[r2SCAN+rVV10] hydroxylated hexagonal La2O3(0001) (10.0 OH/nm²), inhibitor layer of butanethiol (bound by BuSH + OH* → C4H9S* + H2O), A = 1.20 nm², θ = 0.8 molecules nm⁻² (remark: the slab has a lower form): mean interatomic distance of the S-La bonds to the surface = 3.17 Å, mean Bader charge summed over the atoms of a molecule's largest adsorbed fragment = -0.74 e, Δμ per cell vs. the uninhibited surface (positive for positive end outward) = -0.12 e Å